{"formula": "monoclinic Bi2Se3 (bismuth(III) selenide)", "sg": "C2/c, No. 15", "xc": "HSE06", "calculated least direct gap [eV]": 0.79, "measured": "Bi2Se3 (tetradymite, R-3m): band gap = 0.27 eV (298 K)"}
{"formula": "rhombohedral I2 La1 Li1", "sg": "R-3m, No. 166", "xc": "PBEsol, fully quasi-harmonic", "mean linear thermal expansion at 300 K in the full quasi-harmonic approximation by PBEsol [10⁻⁶/K]": 33.0}
{"formula": "trigonal Cl1 F3 Sr2", "sg": "P-3m1, No. 164", "xc": "r²SCAN", "calculated band gap [eV]": 6.74}
{"formula": "monoclinic Cs1 Pb1 Pt1", "sg": "P2_1/m, No. 11", "xc": "PBEsol", "density [g/cm³]": 8.61, "states at Fermi level [per eV per atom]": 0.38}
{"formula": "monoclinic Ca1 O6 Pb2 Te1", "sg": "P2_1/c, No. 14", "xc": "DD-r2SCANH with spin-orbit coupling", "excess of the least direct gap over the band gap by DD-r2SCANH [eV]": 0.07}
{"formula": "monoclinic Hg2 S8 Sn3", "sg": "C2/m, No. 12", "xc": "r2SCAN+rVV10", "density [g/cm³]": 5.60, "energy above competing phases [meV/atom]": 29, "cohesive energy [eV/atom]": 3.21}
{"formula": "tetragonal Br2 Cd6 Se5", "sg": "I-4m2, No. 119", "xc": "r2SCAN+D4", "density [g/cm³]": 5.29, "energy above competing phases [meV/atom]": 19}
{"formula": "rhombohedral Ge1 K2 Sb2 Sn1", "sg": "R3m, No. 160", "xc": "r2SCAN+rVV10", "density [g/cm³]": 4.20, "energy above competing phases [meV/atom]": 31, "cohesive energy [eV/atom]": 2.87}
{"formula": "PbHgSeS", "sg": "P3m1", "xc": "HSE06 with spin-orbit coupling", "excess of the least direct gap over the band gap with spin-orbit coupling in HSE06 [eV]": 0.14, "valley splitting of the valence edge in HSE06 [meV]": 84}
{"formula": "hexagonal Au1 La1 O2", "sg": "P6_3/mmc, No. 194", "xc": "r²SCAN", "volume [Å³ per atom]": 19.4}
{"formula": "tetragonal Sb1 Te1 Th1", "sg": "P4/nmm, No. 129", "xc": "PBEsol", "logarithmic mean energy of the phonons that couple [meV]": 11.2, "product of λ and the phonons' mean square energy [meV²]": 43}
{"formula": "tetragonal F2 Mo1 O4 Re1", "sg": "P4/mmm, No. 123", "xc": "r2SCAN+rVV10, for the best-conducting or the mean polarisation", "energy of the lowest plasmon for the best-conducting or the mean polarisation [eV]": 2.82}
{"formula": "tetragonal In10 Rb3", "sg": "I4/mmm, No. 139", "xc": "r2SCAN+rVV10", "magnetic moment [μB per atom]": 0.00}
{"formula": "tetragonal Ba1 In2 Te4", "sg": "I422, No. 97", "xc": "HSE06", "formation energy [eV per atom]": -0.94}
{"formula": "monoclinic Cs1 O2 Rb1 Sn1", "sg": "P2_1/m, No. 11", "xc": "the Bethe-Salpeter equation (on r2SCAN's bands)", "binding energy of the lowest singlet exciton by the Bethe-Salpeter equation [eV]": 0.500, "height of the first bright exciton above the lowest singlet [meV]": 0.000, "separation of the lowest singlet from the first that isn't dark [meV]": 0.000, "height of the lowest singlet exciton above the lowest triplet [meV]": 259.0}
{"formula": "trigonal Ru1 Te2 Y3", "sg": "P-3m1, No. 164", "xc": "r²SCAN", "density [g/cm³]": 6.21, "cohesive energy [eV/atom]": 4.93, "states at Fermi level [per eV per atom]": 0.462}
{"formula": "monoclinic Li6 S11 Zr4", "sg": "C2/m, No. 12", "xc": "r²SCAN", "magnetic moment [μB per atom]": 0.00}
{"formula": "orthorhombic Al2 Si2 Sr3", "sg": "Immm, No. 71", "xc": "PBEsol", "phonon-limited resistivity at 300 K along the best direction [μΩ cm]": 24.86, "ratio of the highest to the lowest resistivity by direction": 13.71, "phonon-limited resistivity at 77 K by Ziman's formula [μΩ cm]": 6.83, "rise of the phonon-limited resistivity with temperature at 300 K [% per K]": 0.37, "Drude lifetime of the electrons at 300 K [fs]": 18.0, "plasma energy in PBEsol [eV]": 2.41}
{"formula": "hexagonal Li1 Pd1", "sg": "P-6m2, No. 187", "xc": "r²SCAN", "phonon-limited resistivity at 300 K along the best direction [μΩ cm]": 2.24, "ratio of the highest to the lowest resistivity by direction": 4.23, "phonon-limited resistivity at 77 K by Ziman's formula in r2SCAN [μΩ cm]": 0.47, "rise of the phonon-limited resistivity with temperature at 300 K in r2SCAN [% per K]": 0.37, "Drude lifetime of the electrons at 300 K in r2SCAN [fs]": 41.5, "plasma energy in r2SCAN [eV]": 6.26}
{"formula": "monoclinic Cs4 O5 W1", "sg": "C2, No. 5", "xc": "r²SCAN", "volume [Å³ per atom]": 23.7}
{"formula": "trigonal Al2 Mg2 Se5", "sg": "P-3m1, No. 164", "xc": "a fit to the RPA's screening (on r2SCAN's bands)", "inverse range of the screening [Å⁻¹]": 1.20}
{"formula": "orthorhombic ZnTiN2 (zinc titanium nitride)", "sg": "Pmc2_1, No. 26", "xc": "r²SCAN", "magnetic moment [μB per atom]": 0.00}
{"formula": "trigonal NaAsF6 (sodium hexafluoroarsenate)", "sg": "P312, No. 149", "xc": "r²SCAN", "density [g/cm³]": 3.30, "energy above competing phases [meV/atom]": -181, "cohesive energy [eV/atom]": 3.73}
{"formula": "monoclinic C6 Ca1 Lu2", "sg": "C2/m, No. 12", "xc": "r²SCAN", "magnetic moment [μB per atom]": 0.00}
{"formula": "cubic Nb1 Pd1 Zn2", "sg": "Fm-3m, No. 225", "case": "compare: mixture", "xc": "PBEsol", "volume in PBEsol [Å³ per atom]": 14.60, "formation energy in PBEsol [eV per atom]": -0.137, "largest moment on an atom in PBEsol [μB]": 0.00}
{"formula": "KAu(BrO3)4", "sg": "P1", "xc": "DD-r2SCANH with spin-orbit coupling", "excess of the least direct gap over the band gap by DD-r2SCANH [eV]": 0.02}
{"formula": "CoTe2", "sg": "P-3m1", "xc": "isotropic Eliashberg theory in r2SCAN", "superconducting temperature by isotropic Eliashberg theory [K]": 0.7}
{"formula": "cubic B1 Rh3 Zr1", "sg": "Pm-3m, No. 221", "xc": "r²SCAN", "formation energy [eV per atom]": -0.80}
{"formula": "monoclinic In2 S6 Zn3", "sg": "P2/m, No. 10", "xc": "r²SCAN", "magnetic moment [μB per atom]": 0.00}
{"formula": "tetragonal Cs1 O2 Y1", "sg": "I-42d, No. 122", "xc": "r²SCAN", "calculated least direct gap [eV]": 3.75}
{"formula": "PoTe2O6", "sg": "P21/c", "xc": "r2SCAN+D4", "lowest optical vibration at Γ [cm⁻¹]": -96, "highest vibration at Γ, with the longitudinal shift [cm⁻¹]": 746}
{"formula": "orthorhombic As3 Li1 Si2", "sg": "Cmc2_1, No. 36", "xc": "r²SCAN", "magnetic moment [μB per atom]": 0.00}